crystal & system & theory & remark & H binding energy at fixed charge state q = +2 (free-atom reference, positive = bound) [eV] \\
\hline
an O vacancy with added H near the interface of amorphous Al2O3 on amorphous InGaZnO4 & 6.6 Å into the amorphous InGaZnO4 from interface 2 & HSE06 & one site in one model; a lower structure may be missing; the passivant doesn't stay bonded at the defect; includes a wider rearrangement of the stack; its depth differs with its charge; not checked against measurements & 1.97 \\